DFT results

harmonic transition-state theory on rev-vdW-DF2 gives the decomposition of surface-bound RhF6 to surface-bound RhF5 and F on Si-terminated MnP-type RhSi(011) (b < a < c) bearing a Cl precoverage of 7.6 per nm² (1.58 nm² cell) (remark: this method missed its lab check on clean surfaces' barriers; the layer rearranges into a higher form than its reference, and a lower one may exist; any barrier to entering the layer is left out; may be too fast, as any rise to the separated fragments isn't counted) a log10 of the reactive sticking probability at 300 °C, assuming no blocking by the layer of 0.0.
harmonic transition-state theory on rev-vdW-DF2 predicts that CO2 dissociation to CO + O on Ir(211) with 7.3 preadsorbed CO per nm² (1.09 nm² cell) (remark: this method missed its lab check on clean surfaces' barriers; the layer has a lower arrangement that the search missed; the barrier may be too high, as the path starts above the reactants' lowest state; counts from the reactant's rearranged layer) has a log10 of the reactive sticking probability at 300 °C, assuming no blocking by the layer of -7.9.
harmonic transition-state theory on RPBE//rev-vdW-DF2 gives the reaction Cu(Me-amd)* → Cu* + Me-amd* on Al-terminated θ-CuAl2(001) precovered with 2.7 CH3CH(CH2)CH3 per nm² (1.46 nm² cell, Me-amd: N,N'-dimethylacetamidinate) (remark: the saddle has no imaginary mode on a rigid slab; the surface itself rearranges; the search may have missed a lower arrangement of the layer; may be too fast, as any rise to the separated fragments isn't counted) a log10 of the reactive sticking probability at 300 °C, assuming no blocking by the layer of 0.0.
harmonic transition-state theory on optB88-vdW//rev-vdW-DF2 predicts that the reaction CH3CH(CH3)OH* → CH3CH(CH3)O* + H* on Mo(110) precovered with 1.8 CH2CHCHCH2 per nm² (1.12 nm² cell) (remark: the same calculation in rev-vdW-DF2 missed its lab check on clean surfaces' barriers; the layer has a lower arrangement that the search missed; any barrier to entering the layer is left out; may be too fast, as any rise to the separated fragments isn't counted) has a log10 of the reactive sticking probability at 300 °C, assuming no blocking by the layer of 0.0.
harmonic transition-state theory on optB88-vdW//rev-vdW-DF2 predicts that the reaction Si2Cl6* → SiCl2SiCl3* + Cl* on Si-terminated NiSi2(111) precovered with 5.2 CH2CHCH2 per nm² (1.15 nm² cell) (remark: the same calculation in rev-vdW-DF2 missed its lab check on clean surfaces' barriers; the layer has a lower arrangement that the search missed; the surface itself rearranges; the search may have missed a lower arrangement of the layer; the barrier may be too low, as DFT didn't follow the whole path; may be too fast, as any rise to the separated fragments isn't counted) has a log10 of the reactive sticking probability at 300 °C, assuming no blocking by the layer of -15.5.
harmonic transition-state theory on RPBE//rev-vdW-DF2 gives bond scission in W(CH3)6* giving W(CH2)(CH3)5* + H* on Si-terminated tetragonal WSi2(112) after adsorption of an additional 14.5 Si atoms nm⁻² (1.24 nm² cell) (remark: the search may have missed a lower arrangement of the layer; a lower path, on which other bonds change too, may exist; the barrier may be too low, as DFT didn't follow the whole path; may be too fast, as any rise to the separated fragments isn't counted) a log10 of the reactive sticking coefficient at 300 °C of -23.4.
harmonic transition-state theory on RPBE//rev-vdW-DF2 predicts that the elementary step HI_ad → H_ad + I_ad on the Ru(0001) surface in the presence of 2.9 coadsorbed CH2CHCH2 per nm² (1.02 nm² cell) (remark: any barrier to entering the layer is left out) has a log10 of the reactive sticking probability at 300 °C, assuming no blocking by the layer of -4.3.
harmonic transition-state theory on RPBE//rev-vdW-DF2 predicts that the reaction Si2Cl6* → 2 SiCl3* on Si-terminated NbSi2(10-12) precovered with 13.7 Si per nm² (1.53 nm² cell) (remark: the layer has a lower arrangement that the search missed; DFT didn't follow the whole path; may be too fast, as any rise to the separated fragments isn't counted) has a log10 of the reactive sticking coefficient at 300 °C of -16.5.